We ran HSE06, with r²SCAN's spin-orbit correction on ordered Mg$_{0.2}$Zn$_{0.8}$Te [P3m1, no. 156] and found that its theoretical photodiode band gap is 1.96 eV.
When SrMgCrF$_{7}$ [P2$_{1}$/c, no. 14] is calculated with r²SCAN+U (remark: the magnetic order is undecided), the magnetic moment per atom is 0.30 μB/atom.
We ran r2SCAN meta-GGA on a PbCu$_{2}$SiS$_{4}$(10$\bar{1}$2) slab [P3$_{2}$21, no. 154] and found that its E$_{surf}$ is 0.44 J m-2.
When La$_{3}$SiSb [Pnma, no. 62] is calculated with r²SCAN+rVV10, the heat of formation is -0.97 eV/atom.